Simulation summary

According to MVS, TlCsO2 (R-3m, no. 166) has a mean electron effective mass of 0.33 electron masses.